B-Ta2O5 (C2/c), Rh on Ta's site by r²SCAN -> Bader charge of the Rh atom (defect charge -2) 1.54 e, Bader charge of the Rh atom (defect charge -3) 1.33 e